First-principles data

formula; case; functional; remark; unrelaxed trap level (0 → -1, initial-state geometry) above the valence band top of amorphous HfO2 [eV]; Franck-Condon shift in the final state of the 0 → -1 charge transition [eV]; unrelaxed trap level (-1 → 0, initial-state geometry) above the valence band top of amorphous HfO2 [eV]; Franck-Condon shift in the final state of the -1 → 0 charge transition [eV]; offset ΔQ of the potential energy minima in the configuration coordinate diagram, 0/-1 [amu^½ Å]
interstitial H atom in the vicinity of the a-HfO2/a-Al2O3 interface; 4.6 Å into the amorphous Al2O3 from interface 2, bonded to 1 O at charge +1, bonded to 2 Al at charge -1; hybrid DFT (HSE06); "one site in one model; a metastable level; this method missed its lab check; includes rebonding"; 5.26; 3.05; 0.13; 2.08; 6.5